At the r2SCAN+rVV10 level, t-phase (P42/nmc) ZrO2 with Ta dopants on 12.5% and compensating vacancies on 3.12% of the cation sublattice (cell and ions relaxed to zero stress, single Zr27Ta4O64 SQS cell) (remark: not checked against measurements) shows a shortest edge of the pseudocubic cell of 5.069 Å, a middle edge of the pseudocubic cell of 5.077 Å and a longest edge of the pseudocubic cell of 5.202 Å.
According to DFT-LDA, P42/nmc tetragonal Hf0.5Zr0.5O2 containing 3.12% cerium on the metal sites (cell and ions relaxed to zero stress, single Zr16Hf15CeO64 SQS cell) has a shortest edge of the pseudocubic cell of 5.028 Å, a middle edge of the pseudocubic cell of 5.030 Å and a longest edge of the pseudocubic cell of 5.114 Å.
According to r²SCAN, tetragonal P42/nmc HfO2 co-doped with V on 3.12% of cation sites and N on 1.56% of anion sites (cell and ions relaxed to zero stress, single Hf31VO63N SQS cell) (remark: not checked against measurements; the tetragonal cell is distorted, and is tetragonal only on average) has a shortest edge of the pseudocubic cell of 5.060 Å, a middle edge of the pseudocubic cell of 5.082 Å and a longest edge of the pseudocubic cell of 5.220 Å.
At the GGA-PBEsol level, monoclinic HfO2, space group P21/c, with In on 3.12% and Nb on 3.12% of cation sites (cell and ions relaxed to zero stress, single Hf30InNbO64 SQS cell) (remark: not checked against measurements) shows a shortest edge of the pseudocubic cell of 5.096 Å, a middle edge of the pseudocubic cell of 5.174 Å and a longest edge of the pseudocubic cell of 5.273 Å.
At the GGA-PBEsol level, tetragonal (P42/nmc) HfO2 doped with La on 6.25% of the cation sites, with compensating vacancies on 1.56% and uncompensated vacancies on 1.56% of the O sites (cell and ions relaxed to zero stress, single Hf30La2O62 SQS cell) (remark: not checked against measurements; the tetragonal cell is distorted, and is tetragonal only on average) shows a shortest edge of the pseudocubic cell of 5.105 Å, a middle edge of the pseudocubic cell of 5.108 Å and a longest edge of the pseudocubic cell of 5.142 Å.
According to DFT-LDA, monoclinic (P21/c) ZrO2 with Y on 6.25% of the cation sites, Sc on 6.25% of the cation sites and compensating vacancies on 3.12% of the O sites (stress-free, one quasi-random Zr28Y2Sc2O62 cell) (remark: not checked against measurements) has a shortest edge of the pseudocubic cell of 5.125 Å, a middle edge of the pseudocubic cell of 5.160 Å and a longest edge of the pseudocubic cell of 5.265 Å.
At the GGA-PBEsol level, P42/nmc tetragonal Hf0.5Zr0.5O2 containing 6.25% titanium on the metal sites (Hf15Zr15Ti2O64 SQS supercell, one configuration, matched to the polar phase's (111) plane at +2% biaxial strain, own lowest-energy orientation) (remark: not checked against measurements; the tetragonal cell is distorted, and is tetragonal only on average) shows a shortest edge of the pseudocubic cell of 5.044 Å, a middle edge of the pseudocubic cell of 5.099 Å and a longest edge of the pseudocubic cell of 5.218 Å.
At the GGA-PBEsol level, tetragonal (P42/nmc) HfO2 with Ti on 6.25% of the cation sites (clamped to the polar phase's (001) plane at 0% biaxial strain, in its own lowest orientation, one quasi-random Hf30Ti2O64 cell) (remark: not checked against measurements; the tetragonal cell is distorted, and is tetragonal only on average) shows a shortest edge of the pseudocubic cell of 4.999 Å, a middle edge of the pseudocubic cell of 5.074 Å and a longest edge of the pseudocubic cell of 5.219 Å.
At the GGA-PBEsol level, lutetium and tantalum co-doped Hf0.5Zr0.5O2, antipolar orthorhombic phase (Pbca), at 12.5% and 12.5% of cation sites, respectively (cell and ions relaxed to zero stress, single Hf12Zr12Lu4Ta4O64 SQS cell) (remark: not checked against measurements) shows a shortest edge of the pseudocubic cell of 5.008 Å, a middle edge of the pseudocubic cell of 5.067 Å and a longest edge of the pseudocubic cell of 5.230 Å.
At the GGA-PBEsol level, monoclinic Hf0.5Zr0.5O2, space group P21/c, with In on 12.5% and Nb on 12.5% of cation sites (cell and ions relaxed to zero stress, single Hf12Zr12In4Nb4O64 SQS cell) (remark: not checked against measurements) shows a shortest edge of the pseudocubic cell of 5.104 Å, a middle edge of the pseudocubic cell of 5.185 Å and a longest edge of the pseudocubic cell of 5.281 Å.
According to r2SCAN+rVV10, antipolar orthorhombic (Pbca) Hf0.5Zr0.5O2 doped with 18.8 cat.% Bi, charge-compensated by oxygen vacancies on 4.69% of the O sites (cell and ions relaxed to zero stress, single Hf13Zr13Bi6O61 SQS cell) (remark: not checked against measurements) has a shortest edge of the pseudocubic cell of 5.060 Å, a middle edge of the pseudocubic cell of 5.158 Å and a longest edge of the pseudocubic cell of 5.322 Å.
At the GGA-PBEsol level, HfO2 in the antipolar Pbca structure with a cation-site Ce doping level of 25% (cell and ions relaxed to zero stress, single Hf24Ce8O64 SQS cell) shows a shortest edge of the pseudocubic cell of 5.121 Å, a middle edge of the pseudocubic cell of 5.153 Å and a longest edge of the pseudocubic cell of 5.287 Å.
At the DFT-LDA level, m-HfO2 (space group P21/c) with substitutional La at 3.12% and Sc at 3.12% of cation sites plus charge-compensating vacancies at 1.56% of O sites (cell and ions relaxed to zero stress, single Hf30LaScO63 SQS cell) (remark: not checked against measurements) shows a shortest edge of the pseudocubic cell of 5.060 Å, a middle edge of the pseudocubic cell of 5.154 Å and a longest edge of the pseudocubic cell of 5.224 Å.
At the r2SCAN+rVV10 level, vacancy-compensated La-doped Pca2₁ Hf0.5Zr0.5O2, La on 6.25% of cation sites and vacancies on 1.56% of O sites (Hf15Zr15La2O63 SQS supercell, one configuration, matched to the polar phase's (111) plane at -3% biaxial strain, own lowest-energy orientation) (remark: not checked against measurements) shows a shortest edge of the pseudocubic cell of 5.038 Å, a middle edge of the pseudocubic cell of 5.077 Å and a longest edge of the pseudocubic cell of 5.214 Å.
According to DFT-LDA, antipolar orthorhombic (Pbca) ZrO2 with Y on 6.25% of the cation sites and Nb on 6.25% of the cation sites (stress-free, one quasi-random Zr28Y2Nb2O64 cell) (remark: not checked against measurements) has a shortest edge of the pseudocubic cell of 4.994 Å, a middle edge of the pseudocubic cell of 5.038 Å and a longest edge of the pseudocubic cell of 5.212 Å.
At the r2SCAN+rVV10 level, gadolinium and niobium co-doped tetragonal-phase ZrO2 (P42/nmc), at 6.25% and 6.25% of cation sites, respectively (cell and ions relaxed to zero stress, single Zr28Gd2Nb2O64 SQS cell) (remark: not checked against measurements) shows a shortest edge of the pseudocubic cell of 5.094 Å, a middle edge of the pseudocubic cell of 5.111 Å and a longest edge of the pseudocubic cell of 5.207 Å.
At the DFT-LDA level, P42/nmc tetragonal ZrO2 containing 6.25% silicon on the metal sites (Zr30Si2O64 SQS supercell, one configuration, matched to the polar phase's (001) plane at +2% biaxial strain, own lowest-energy orientation) (remark: not checked against measurements; the tetragonal cell is distorted, and is tetragonal only on average) shows a shortest edge of the pseudocubic cell of 4.966 Å, a middle edge of the pseudocubic cell of 5.104 Å and a longest edge of the pseudocubic cell of 5.342 Å.
According to GGA-PBEsol, t-HfO2:Gd (P42/nmc) with 6.25% Gd on the cation sublattice and 1.56% charge-compensating V_O on the O sublattice (Hf30Gd2O63 SQS supercell, one configuration, matched to the polar phase's (111) plane at +1% biaxial strain, own lowest-energy orientation) (remark: not checked against measurements; the tetragonal cell is distorted, and is tetragonal only on average) has a shortest edge of the pseudocubic cell of 5.076 Å, a middle edge of the pseudocubic cell of 5.093 Å and a longest edge of the pseudocubic cell of 5.179 Å.
According to r2SCAN+rVV10, tetragonal (P42/nmc) Hf0.5Zr0.5O2 with Ti on 18.8% of the cation sites (stress-free, one quasi-random Hf13Zr13Ti6O64 cell) (remark: not checked against measurements; the tetragonal cell is distorted, and is tetragonal only on average) has a shortest edge of the pseudocubic cell of 5.030 Å, a middle edge of the pseudocubic cell of 5.031 Å and a longest edge of the pseudocubic cell of 5.238 Å.
At the HSE level, Ta,N-codoped monoclinic ZrO2 (P21/c) with Ta on 12.5% of cation sites and N on 6.25% of anion sites (cell and ions relaxed to zero stress, single Zr28Ta4O60N4 SQS cell) (remark: not checked against measurements) shows a shortest edge of the pseudocubic cell of 5.128 Å, a middle edge of the pseudocubic cell of 5.171 Å and a longest edge of the pseudocubic cell of 5.311 Å.
At the r²SCAN level, tetragonal (P42/nmc) ZrO2 (clamped to the polar phase's (111) plane at +2% biaxial strain, in its own lowest orientation) (remark: not checked against measurements) shows a shortest edge of the pseudocubic cell of 5.126 Å, a middle edge of the pseudocubic cell of 5.126 Å and a longest edge of the pseudocubic cell of 5.268 Å.
At the r²SCAN level, tetragonal (P42/nmc) Hf0.5Zr0.5O2 with Y on 12.5% of the cation sites, Ge on 6.25% of the cation sites and compensating vacancies on 3.12% of the O sites (stress-free, one quasi-random Hf13Zr13Y4Ge2O62 cell) (remark: not checked against measurements) shows a shortest edge of the pseudocubic cell of 5.101 Å, a middle edge of the pseudocubic cell of 5.123 Å and a longest edge of the pseudocubic cell of 5.178 Å.
At the r2SCAN+rVV10 level, m-ZrO2 (space group P21/c) with substitutional La at 6.25% and Ti at 3.12% of cation sites plus charge-compensating vacancies at 1.56% of O sites (cell and ions relaxed to zero stress, single Zr29La2TiO63 SQS cell) (remark: not checked against measurements) shows a shortest edge of the pseudocubic cell of 5.175 Å, a middle edge of the pseudocubic cell of 5.249 Å and a longest edge of the pseudocubic cell of 5.300 Å.
At the r²SCAN level, antipolar orthorhombic (Pbca) HfO2 doped with 3.12 cat.% Mg, charge-compensated by oxygen vacancies on 1.56% of the O sites (Hf31MgO63 SQS supercell, one configuration, matched to the polar phase's (111) plane at -1% biaxial strain, own lowest-energy orientation) (remark: not checked against measurements) shows a shortest edge of the pseudocubic cell of 4.996 Å, a middle edge of the pseudocubic cell of 5.054 Å and a longest edge of the pseudocubic cell of 5.215 Å.